r2SCAN+D3(BJ) run on ZrTiSn2S8 (P2/m), As substituting for S (next to 2 Sn and 1 Zr), 1 in 16 finished: lattice constant a = 6.335 Å, lattice constant b = 3.599 Å, lattice constant c = 11.72 Å, mean distance from the doped site to its 3 nearest neighbours = 2.757 Å, change in volume per atom = 0.362 %
r2SCAN+rVV10 run on Sn2BiSb3Te8 (Cm) finished: lattice constant a = 7.538 Å, lattice constant b = 4.352 Å, lattice constant c = 28.26 Å